Task: estimate the r²SCAN result for the (C_O + Si_Al) complex in α-Al2O3 (charge -1).
Answer: Bader charge of Al (one atom 2.2 Å from the defect's centre) 2.47 e, Bader charge of O (mean over 3 atoms 2.2 Å from the defect's centre) -1.68 e, Bader charge of O (one atom 2.3 Å from the defect's centre) -1.67 e, Bader charge of Al (one atom 2.4 Å from the defect's centre) 2.45 e, Bader charge of Al (one atom 2.6 Å from the defect's centre) 2.48 e and Bader charge of O (mean over 2 atoms 2.8 Å from the defect's centre) -1.67 e

Q: What does r²SCAN give for an interstitial Al atom in fluorinated silicate glass (SiOF) containing 7% F (charge 0, mean over cells) (remark: the glass is a bond-switching model)?
A: The Bader charge of Al (at the start of migration) is 2.60 e, the net spin moment (at the start of migration) is 1 μB, the distance from Al to its nearest atom (at the start of migration) is 1.68 Å and the strain energy of the glass (at the start of migration) is 12.22 eV.

Q: What does r²SCAN give for the (Al_Ga + V_Ga) complex in Ga1 N1 (charge -3, atom: Al with 4 N at 1.79 to 1.93 Å, part of the defect)?
A: The Bader charge of Al (ground state) is 2.41 e.

Q: What does r²SCAN give for an Al atom (bonded to 1 H at 1.68 Å and 3 O at 1.74 to 1.80 Å; bonded to the added H; 2.8 Å into the amorphous Al2O3 from the electrode's outer plane) at H on O's site (1.8 Å into the amorphous Al2O3 from the electrode's outer plane) in a stack of amorphous Al2O3 between TiN(001) electrodes with 5.2 more O per nm² (remark: one small model of the interface; the stack has a lower, rebuilt form)?
A: The Bader charge of Al (ground state) is 2.54 e and the gain of electrons on the atom with a core hole (in the bands within about 1 eV of the Fermi level) is 0.01.

Task: estimate the r²SCAN result for Al on Cu's site in Cu in Fm-3m (108-site supercell).
Answer: Bader charge of Al 1.76 e, shortest Al-Cu distance 2.54 Å, displacement of Al off the lattice site 0.00 Å, coordination number of Al 12, relaxation volume 2.5 Å³ and isotropic value of the elastic dipole tensor 2.5 eV

Q: What does r²SCAN+rVV10 give for single Al atom on freestanding 1T-HfSe2 monolayer with one Se vacancy in the top Se layer (where it lands from below)?
A: The Bader charge of Al is 0.89 e and the shortest Al-Se distance is 2.74 Å.

Q: What does r²SCAN on r²SCAN+rVV10 geometries give for a surface Al atom (bonded to 6 Ni and 2 Al, and to C and Al of the adsorbate; 0.3 Å above the adsorbate-free surface's top heavy atom) beside intact adsorbed AlMe3 on pristine NiAl(110) (coverage 1.08 per nm²)?
A: The Bader charge of Al (ground state) is 1.77 e and the Bader charge of Al (with the core hole, counting its charge) is 0.25 e.

Task: estimate the r²SCAN+rVV10 result for single Al atom on free-standing graphene with a six-atom vacancy (one ring removed) whose 6 edge atoms are each terminated by one H (where it lands).
Answer: Bader charge of Al 0.81 e, Hirshfeld moment of Al 0.25 μB, net spin moment 1 μB and shortest Al-C distance 2.35 Å

Task: estimate the r²SCAN on r²SCAN+rVV10 geometries result for a surface Al atom (bonded to 6 Ru and 3 Al, and to Ti of the adsorbate; 0.2 Å below the adsorbate-free surface's top heavy atom; one of 2 alike) beside intact adsorbed TiI4 on pristine RuAl(110) (coverage 1.00 per nm²) (remark: partly dissociated, with a bond stretched by over 18%; at best metastable, as a reacted form is lower).
Answer: Bader charge of Al (ground state) 1.82 e, Bader charge of Al (with the core hole, counting its charge) 0.31 e and range of the initial-state Al 2p3/2 shifts over the like atoms (highest less lowest) 0.30 eV

Task: estimate the r²SCAN result for Al on Ga's site next to a vacancy of Ga in beta-Ga2O3 in C2/m (charge -3, on the Ga site with 4 O at 1.84 to 1.87 Å, atom: Al with 6 O at 1.87 to 1.95 Å, part of the defect).
Answer: Bader charge of Al (ground state) 2.52 e

Q: What does r²SCAN on r²SCAN+rVV10 geometries give for a surface Al atom (bonded to 9 Al, and to Cl of the adsorbate; 0.1 Å above the adsorbate-free surface's top heavy atom; one of 2 alike) beside intact adsorbed BCl3 on bare Al(111) (coverage 0.91 per nm²)?
A: The Bader charge of Al (ground state) is 0.39 e and the Bader charge of Al (with the core hole, counting its charge) is -0.87 e.

Task: estimate the r²SCAN on r²SCAN+rVV10 geometries result for an Al atom (in AlClH2N; bonded to N and Cl, and to 2 N of the surface) of the adsorbed product of the step N-AlMeCl* + NH3 → N-AlCl(NH2)* + CH4 (earlier: AlMe2Cl monomer binds at N-H and loses Me as CH4) on AlN(10-10) with one NH2 on each surface Al atom and one H on each surface N atom (coverage 1.08 per nm²) (remark: the product may have lower forms).
Answer: Bader charge of Al (ground state) 2.41 e, Bader charge of Al (with the core hole, counting its charge) 2.69 e and adsorbate's gain of Bader electrons with the core hole (which overstates the charge transfer) 0.41

Task: estimate the r²SCAN result for an excess Al atom in non-crystalline HfO2 (charge +1, mean over cells' lowest sites) (remark: a learned potential made the glass; charge or spin leaves the guest in some cells).
Answer: Bader charge of Al 1.98 e and net spin moment 0 μB

Q: What does r²SCAN give for the (Al_Zn + N_O) complex in O1 Zn1 (charge 0, atom: Al with 1 N at 1.81 Å and 3 O at 1.81 Å, part of the defect)?
A: The Bader charge of Al (ground state) is 2.45 e.

Q: What does r²SCAN give for Al diffusion via vacancies in N1 V2 in P-31m (on V's site, paired with a vacancy of V)?
A: The Bader charge of Al (in the lowest state) is 1.74 e, the magnetic moment of Al (in the lowest state) is 0.0 μB, the relaxation volume (in the lowest state) is -2.0 Å³ and the shortest Al-N distance (in the lowest state) is 1.96 Å.

Q: What does r²SCAN give for migration of the Al interstitial in Mo1 N1 in Pnma (axes b < c < a)?
A: The Bader charge of Al (in the lowest state) is 2.39 e, the magnetic moment of Al (in the lowest state) is 0.0 μB, the relaxation volume (in the lowest state) is 14.9 Å³ and the shortest Al-N distance (in the lowest state) is 1.79 Å.